DFT results

an estimate of the branch point (r²SCAN+rVV10) gives rhombohedral ordered MgTe₀.₅Se₀.₅ [R3m] an E_CNL − EV of 1.42 eV.
r²SCAN+rVV10 predicts that WN(101̄0)/NbO₂(100) has a minimum atom–atom distance between film and substrate of 2.05 Å and an interfacial dipole shift of 1.46 eV.
r²SCAN+rVV10 with HSE06 band edges predicts that 1L-Bi₂Te₃/1L-SiH (remark: this method failed a lab check: barrier for holes) has a barrier height for holes going from the bottom layer to the top layer of 0.0724 eV.
r²SCAN+rVV10 gives TbNiSb(110)/AgCl(110), coincidence cell 2 an ideal work of separation of 1.83 J/m², a minimum atom–atom distance between film and substrate of 2.29 Å and an interfacial dipole shift of -2.02 eV.
r²SCAN+rVV10 with HSE06 band edges gives CoAl₂O₄(110) covered by Ge₃N₄(101̄0) a barrier height for holes going from the film to the substrate of 1.01 eV and a barrier height for electrons going from the substrate to the film of -0.253 eV.
r²SCAN+rVV10 with HSE06 band edges predicts that CaF₂(111) covered by MgV₂O₆(001) has a barrier height for holes going from the film to the substrate of 2.31 eV and a barrier height for electrons going from the substrate to the film of -3.20 eV.
r²SCAN+rVV10 gives Mg(101̄0)/YVO₄(110) a minimum atom–atom distance between film and substrate of 2.02 Å and an interfacial dipole shift of -0.987 eV.
r²SCAN+rVV10 gives Ru(0001) on HfO2(210) (polar orthorhombic hafnia structure) (remark: this method failed a lab check: a work of adhesion's change between two substrates) an ideal work of separation of 1.65 J/m², a work of adhesion Wad (at most 2γ_metal) of 1.65 J/m² and a contact angle of 119 deg.
r²SCAN+rVV10 predicts that Al(100)/NdN(100) (remark: this method failed a lab check: work of separation) has an ideal work of separation of 1.02 J/m².
r²SCAN+rVV10 gives Cu(110)/B₆P(101̄1) (remark: this method failed a lab check: work of separation) an ideal work of separation of 2.77 J/m².
r²SCAN+rVV10 gives P6/mmm LaCu2(10-10) on P-421m AgYTe2(100), fit 4 (remark: this method failed a lab check: work of separation) an ideal work of separation of 1.58 J/m².
r²SCAN+rVV10 with HSE06 band edges gives Fm-3m KCl(100) on P42/mnm MgF2(110) a barrier height for holes going from the film to the substrate of 3.41 eV and a barrier height for electrons going from the substrate to the film of 0.369 eV.
r²SCAN+rVV10 gives HoTe(100)/BaZrO₃(100), coincidence cell 2 a minimum atom–atom distance between film and substrate of 2.23 Å and an interfacial dipole shift of 1.15 eV.
r²SCAN+rVV10 predicts that LaOS(201)/LiO(101̄2), coincidence cell 2 has an ideal work of separation of 1.28 J/m², a minimum atom–atom distance between film and substrate of 1.90 Å and an interfacial dipole shift of -0.381 eV.
r²SCAN+rVV10 gives a two-layer Ni(OH)₂ slab (remark: this method failed a lab check: normal stiffness) a normal traction–separation stiffness of 177 GPa/nm.
r²SCAN gives the (100) face of orthorhombic La₃Ga₂Al₉ [Immm] a surface energy γ of 0.97 J/m².